Task: estimate the r²SCAN+rVV10 result for Sr2PoBr2 (P-3m1).
Answer: volume 35.8 Å³ per atom

Task: estimate the r²SCAN+rVV10 result for Eu3Ga2As4 (europium gallium arsenide) (#15).
Answer: density of states at the Fermi level 0.069 per eV per atom